Computed values

crystal & symmetry & system & method & remark & maximum zone-center phonon frequency (no LO-TO splitting) [1/cm] \\
\hline
MgZn4Se3Te2 & R3m & +2% isotropic strain within the (0001) plane & PET-OMat-S (machine-learned potential) & without LO-TO splitting & 294 \\